First-principles data

Q: What does r2SCAN give for HfSiSe (No. 129)?
A: The phonon cutoff energy is 51 meV.